Computed values

Q: What does DD-PBE0 on HSE06 geometries give for Sc on Hf's site in HfO2 (space group Pca21) (charge +1, spin 1, about C1 symmetry, nucleus: O with 3 Hf at 2.06 to 2.16 Å, 2.67 Å from the atom with the most spin) (remark: a lower, rearranged state exists; the electron may be partly the host's own)?
A: The ¹⁷O A_iso is -2.47 MHz, the anisotropic ¹⁷O hyperfine coupling constant b (A∥ = a + 2b) is -4.01 MHz, the e²qQ/h for ¹⁷O is 1.00 MHz and the integrated spin magnetization in the atom's Voronoi volume is 0.045 electrons.

Task: estimate the DD-PBE0 on HSE06 geometries result for the complex formed by a vacancy on the oxygen sublattice and a hafnium-for-aluminum substitution in alpha-Al₂O₃ (space group No. 167) (charge -1, spin 1, about C1 symmetry, nucleus: O with 4 Al at 1.82 to 1.97 Å, 3.15 Å from the atom with the most spin) (remark: the ground state is unsure).
Answer: ¹⁷O A_iso -25.5 MHz, anisotropic ¹⁷O hyperfine coupling constant b (A∥ = a + 2b) -3.06 MHz, e²qQ/h for ¹⁷O 2.21 MHz and integrated spin magnetization in the atom's Voronoi volume 0.051 electrons

Task: estimate the DD-PBE0 on HSE06 geometries result for the complex formed by a chlorine-for-oxygen substitution and an aluminum-for-zirconium substitution in m-ZrO₂ (charge -1, spin 1/2, on the O site with 3 Zr at a mean 2.09 Å, about C1 symmetry, nucleus: O with 4 Zr at 2.12 to 2.30 Å, 2.12 Å from the atom with the most spin).
Answer: ¹⁷O A_iso 1.16 MHz, anisotropic ¹⁷O hyperfine coupling constant b (A∥ = a + 2b) -6.46 MHz, e²qQ/h for ¹⁷O 0.29 MHz and integrated spin magnetization in the atom's Voronoi volume 0.073 electrons

Task: estimate the HSE06 result for K on Ga's site in beta-Ga2O3 (space group C2/m) (charge +1, spin 3/2, on the Ga site with 4 O at a mean 1.84 Å, about C1 symmetry, nucleus: O with 2 Ga at 1.98 to 1.99 Å and 1 K at 2.22 Å, with the most spin) (remark: a lower, rearranged state exists).
Answer: ¹⁷O A_iso -16.7 MHz, anisotropic ¹⁷O hyperfine coupling constant b (A∥ = a + 2b) -43.8 MHz, e²qQ/h for ¹⁷O -13.5 MHz, EFG asymmetry (V_xx − V_yy)/V_zz 0.30, integrated spin magnetization in the atom's Voronoi volume 0.854 electrons and s-projected spin magnetization within the atom's PAW sphere 0.012 electrons